Computed values

β-Co by PBE (remark: doubtful) => N(E) within ~0.4 eV of EF 2.286 states/eV per atom, maximum zone-centre phonon frequency ω_max of the modelled cell 285.8 cm^-1
NiAuIn2 [P2/m], -1.5% biaxial strain in the (100) plane by PBE => N(E) within ~0.4 eV of EF 0.386 states/eV per atom, average in-plane normal stress (+ tensile, − compressive) -1.698 GPa
HfNbO4 [Pmn21], on the lattice of HfTiO4 by r2SCAN => N(E) within ~0.4 eV of EF 0.386 states/eV per atom
LiTiWO5 [Amm2] by PBEsol (remark: doubtful) => N(E) within ~0.4 eV of EF 0.299 states/eV per atom
trigonal Hf₃Ta₃Al₆C₁₀ [#164] by PBE => N(E) within ~0.4 eV of EF 0.168 states/eV per atom
cubic perovskite BaRuO3 [Pm-3m] by PBEsol => N(E) within ~0.4 eV of EF 0.634 states/eV per atom, spin polarization near the Fermi level 0.33 %, maximum atom-resolved spin moment 1.006 μ_B
monoclinic NbW₃S₃Se₅ [#6] by LDA => N(E) within ~0.4 eV of EF 0.251 states/eV per atom
tetragonal Ru₂Ir₃Si₁₀ [#139] by WC => N(E) within ~0.4 eV of EF 0.458 states/eV per atom